When Ru on Si's site in 4H-SiC in P63mc (4H polytype, charge +1, spin 1/2, on the hexagonal site of Si, about C1 symmetry, nucleus: Ru with 4 C at 1.95 to 1.97 Å, part of the defect and with the most spin) is calculated with PBEsol on HSE06 geometries (remark: not checked against measurements; sensitive to the k-mesh; rough, as it's sensitive to the k-mesh; the sign means little, as η is near 1), the e²Qq/h for ¹⁰¹Ru is -142 MHz.